Calculated properties

At the B3LYP-D4/C-PCM level, the second intermediate in the aqueous cleavage of the Ge-O bond of Ge(GeH3)(OH)2-OGeH3 (a cluster model of germanium's native oxide) by HF (3 further explicit waters, etchant at 1 mol/L, associative path; at this point: adduct) shows a distance between the central Ge and the leaving O of 1.831 Å, a Ge–F distance to the incoming group of 1.974 Å and a ∠(new ligand–central atom–leaving group) of 87 degrees.
At the B3LYP-D4/C-PCM level, the third transition state in the aqueous cleavage of the Ge-O bond of GeF3-OSi(OH)3 (a cluster model of a silicate of Ge) by water (3 further explicit waters, in pure water, associative path; at this point: 2 H transfers) shows a distance between the central Ge and the leaving O of 1.964 Å and an abs(ν_imag) of 578 cm-1.
At the B3LYP-D4/C-PCM level, the first intermediate (INT1) of the Ge(OH)3-OGe(OH)3 + HF2⁻ reaction in water (Ge–O bond cleavage, cluster model of GeO2) (4 further explicit waters, etchant at 1 mol/L, associative path; at this point: adduct) shows a distance between the central Ge and the leaving O of 1.901 Å, a Ge–F distance to the incoming group of 1.879 Å and a ∠(new ligand–central atom–leaving group) of 176 degrees.
At the B3LYP-D4/C-PCM level, the fourth transition state in the aqueous cleavage of the Ge-O bond of Ge(OH)F2-OSiH3 (a cluster model of SiGe's oxide) by H2O2 (keeping its O-O bond) (3 further explicit waters, etchant at 1 mol/L, associative path; at this point: H transfer) shows a distance between the central Ge and the leaving O of 1.931 Å and an abs(ν_imag) of 538 cm-1.